Computed values

With AM05, we obtain for a (010)-oriented NbW2Mo surface [Immm, #71] (9.0 Å thick film) a density of states within about 0.2 eV of the Fermi energy of 0.693 states/eV per atom.